Computed values

FrRb₂Ag₃Bi₂ in R3̄m, #166; DFT-r2SCAN; reciprocal of the direction-averaged inverse hole effective mass: 0.567 m0
Nb2WMoC4 in Cm; BLYP; formation energy per atom: -0.23 eV per atom
Na₃TeO₄Cl in P4̄3m, #215; MACE-MPA-0 (machine-learned potential); v_L (polycrystal): 3.529 km/s; polycrystalline transverse sound velocity: 1.452 km/s; θ_D from elastic constants: 185.6 K
LuGaO₃ in R32, #155, in the ScGaO₃ lattice; DD-RSH-CAM+SOC; calculated band gap: 7.18 eV
LaC in I4/mmm, #139; optPBE-vdW; formation energy per atom: 0.12 eV per atom
Be₄ZrTi in Immm, #71, under biaxial strain of +1% in the (001) plane; DFT-r2SCAN (remark: without LO-TO splitting); maximum zone-center phonon frequency (no LO-TO splitting): 638 1/cm
SbN₂SeS in C2/m, #12; r2SCAN+D3(BJ); average distance between Se and its 3 nearest neighbours: 2.751 angstrom; average distance between S and its 3 nearest neighbours: 2.644 angstrom
Ag₂RhCu in P4mm, #99, in the Ir₂RhCu lattice; optB88-vdW; density of states within about 0.2 eV of the Fermi energy: 0.928 states/eV per atom; mean carrier speed at the Fermi energy: 3.312 10⁵ m/s
Mg₄SeTe₃ in I4̄2m, #121, under biaxial strain of -1.6% in the (001) plane; DFT-r2SCAN; min. optical phonon freq. at Γ (imag. as negative): 60.72 1/cm; orientationally averaged electronic relative permittivity ε_r,∞: 4.837; directionally averaged long-wavelength refractive index: 2.199; extraordinary minus ordinary refractive index: 0.014
Ga₂AlPSb₂ in Imm2, #44; AM05; calculated band gap: 0.65 eV
Ge₃Si₃C₂ in R3m, #160; DFT (LDA); density of states within about 0.2 eV of the Fermi energy: 0.139 states/eV per atom
SnGeO₄ in Cmmm, #65, under biaxial strain of +3% in the (001) plane; DFT-r2SCAN; longest Ge–neighbour distance in the first coordination sphere: 1.941 angstrom; ε_zz (z normal to the (001) plane): -1.804 %